With transition-state theory on ωB97M-V//r2SCAN+rVV10, we obtain for the reaction O-H* + O-Ni(acac)* → (O)2Ni* + Hacac (later ligand exchange; following O-H* + Ni(acac)2 → O-Ni(acac)* + Hacac; the grafted Ni is bonded to one O, one OH and one Si of the surface) on amorphous SiO2 with 4.1 OH/nm² (in-plane supercell area 1.45 nm²) (remark: r2SCAN+rVV10 missed its lab check on barriers; a second program differs on some of this step's energies; a spin crossing wasn't calculated; a structure isn't fully relaxed; one patch of a glass that a learned potential made; the products lie above the transition state) a lg(k/s⁻¹) at 100 °C of 1.2, a lg(k/s⁻¹) at 200 °C of 3.6, a lg(k/s⁻¹) at 300 °C of 5.1 and a lg(k/s⁻¹) at 400 °C of 6.2. With transition-state theory on r2SCAN+rVV10, we obtain for the reaction SiCl3* → SiCl2* + Cl* (decomposition of an adsorbed fragment; the group's Cl moves to a surface Si atom that is two bonds from its site, and its Si atom bonds to a surface Ge atom that is two bonds from its site) at the two atoms of one dimer (Si-SiCl3 and Si-Cl) on otherwise clean Si0.5Ge0.5(001)-(2×1) coherently strained to Si (−2.0% strain) (in-plane supercell area 2.36 nm²) (remark: this method missed its lab check on barriers; a state with two lone dangling bonds may have a lower, spin-polarized form; one random arrangement of the alloy) a lg(k/s⁻¹) at 400 °C of 7.4. With transition-state theory on HSE06-D3(BJ)//r2SCAN+rVV10 with a ωB97M-V cluster correction, we obtain for the etch step (*N)HfF3 + HF(g) + H2O(g) → *NH + HfF4(g) + H2O(g) (HF breaking the last Hf-N back bond, with H2O as the proton's relay; once the site has reacted with 2 HF; Hf in place of the reacting Si atom; the site also has a dative bond to *NH2) on NH2/NH-terminated β-Si3N4(0001) (6.0 NH2/nm², 6.0 NH/nm²) (A_cell = 1.50 nm²) (remark: r2SCAN+rVV10 missed its lab check on barriers; a higher saddle may lie on the way; the products lie above the transition state) a base-10 logarithm of the first-order rate constant in s⁻¹ for reaction of the adsorbed reactant at 25 °C of -7.7, a base-10 logarithm of the first-order rate constant in s⁻¹ for reaction of the adsorbed reactant at 250 °C of 0.7 and a base-10 logarithm of the first-order rate constant in s⁻¹ for reaction of the adsorbed reactant at 600 °C of 5.2. With transition-state theory on r2SCAN+rVV10, we obtain for the reaction AsH2C(CH3)3(g) → AsHC(CH3)3* + H* (dissociative adsorption; AsHC(CH3)3 goes to the Ga atom and H to the P atom) at two bonded surface atoms (bare Ga and bare P) on bare (110) face of GaP (A_cell = 1.25 nm²) (remark: this method missed its lab check on barriers) a log10 of the first-order rate constant in s⁻¹ for barrier crossing from the adsorbed state at 400 °C of 5.5, a log10 of the first-order rate constant in s⁻¹ for barrier crossing from the adsorbed state at 550 °C of 6.9 and a log10 of the first-order rate constant in s⁻¹ for barrier crossing from the adsorbed state at 700 °C of 7.9. Calculations on the reaction O-H* + Ta(OEt)5 → O-Ta(OEt)4* + EtOH (first ligand exchange) on hydroxylated α-Al2O3(0001) surface with 15.3 nm⁻² of bridging OH (A_cell = 1.37 nm²) with transition-state theory on r2SCAN+rVV10 (remark: this method missed its lab check on barriers; crowded by its periodic images; the products lie above the transition state) yield a log10 of the first-order rate constant in s⁻¹ for barrier crossing from the adsorbed state at 100 °C of 6.4, a log10 of the first-order rate constant in s⁻¹ for barrier crossing from the adsorbed state at 200 °C of 7.7, a log10 of the first-order rate constant in s⁻¹ for barrier crossing from the adsorbed state at 300 °C of 8.6 and a log10 of the first-order rate constant in s⁻¹ for barrier crossing from the adsorbed state at 400 °C of 9.2. With transition-state theory on r2SCAN+rVV10, we obtain for the reaction Si-H* + Ta(NtBu)(NEt2)3 → Si-Ta(NtBu)(NEt2)2* + HNEt2 (ligand exchange on a hydrogen-ended surface) on Si(100)-2×1 fully terminated by H–Si–Si–H dimers (A_cell = 1.18 nm²) (remark: not checked against measurements; crowded by its periodic images; the products lie above the transition state) a log10 of the first-order rate constant in s⁻¹ for barrier crossing from the adsorbed state at 100 °C of 3.0, a log10 of the first-order rate constant in s⁻¹ for barrier crossing from the adsorbed state at 200 °C of 5.1, a log10 of the first-order rate constant in s⁻¹ for barrier crossing from the adsorbed state at 300 °C of 6.5 and a log10 of the first-order rate constant in s⁻¹ for barrier crossing from the adsorbed state at 400 °C of 7.4. Calculations on the reaction F* + H* → HF(g) (recombinative desorption) at an adatom and the nearest rest atom (Ge-F and Ge-H) on otherwise clean Ge(111)-2×2 with adatoms (1.66 nm² cell) with transition-state theory on rev-vdW-DF2//r2SCAN+rVV10 (remark: r2SCAN+rVV10 missed its lab check on barriers) yield a lg(k/s⁻¹) at 300 °C of 4.0, a lg(k/s⁻¹) at 400 °C of 5.4 and a lg(k/s⁻¹) at 500 °C of 6.4. With transition-state theory on HSE06-D3(BJ)//r2SCAN+rVV10, we obtain for the reaction SiH4 → SiH3* + H* (dissociative adsorption) on bare monoclinic HfO2(-111) (1.31 nm² cell) (remark: r2SCAN+rVV10 missed its lab check on barriers; a higher saddle may lie on the way) a log10 of the first-order rate constant in s⁻¹ for barrier crossing from the adsorbed state at 100 °C of 11.2, a log10 of the first-order rate constant in s⁻¹ for barrier crossing from the adsorbed state at 200 °C of 11.7, a log10 of the first-order rate constant in s⁻¹ for barrier crossing from the adsorbed state at 300 °C of 12.0 and a log10 of the first-order rate constant in s⁻¹ for barrier crossing from the adsorbed state at 400 °C of 12.2. With transition-state theory on RPBE//r2SCAN+rVV10, we obtain for the reaction C2H5* → H* + C2H4(g) (β-hydride elimination; the group's β H atom goes to a surface As atom that is three or more bonds from its site) at two bonded surface atoms (In-C2H5 and bare As) on otherwise clean InAs(110) surface (in-plane supercell area 1.57 nm²) (remark: not checked against measurements) a log10 k (s⁻¹) for barrier crossing from the initial state of the path, 400 °C of 3.4, a log10 k (s⁻¹) for barrier crossing from the initial state of the path, 550 °C of 5.1 and a log10 k (s⁻¹) for barrier crossing from the initial state of the path, 700 °C of 6.3.